DFT results

* Zr5Bi (space group Cmmm), (100) surface: DFT (r2SCAN) work function 3.71 eV
* NbGe2 (space group P6222), (0001) surface: DFT (r2SCAN) work function 4.30 eV
* Dy₂PdGe(112̄) slab (space group P2₁/m, #11): DFT (r2SCAN) work function 3.67 eV
* V₂Cu₃Sb₄(213̄0) slab (space group P6₃/mmc, #194): DFT (r2SCAN) work function 4.67 eV
* WTeSe(100) slab (space group C2/m, #12): r²SCAN+rVV10 work function 4.76 eV
* TiGeSi(111̄) slab (space group C2/c, #15): DFT (r2SCAN) work function 4.43 eV
* HfNb₂Mo(112) slab (space group Immm, #71): DFT (r2SCAN) work function 4.48 eV
* Ti3Zn2N (space group P4132), (211) surface: DFT (PBEsol) work function 3.60 eV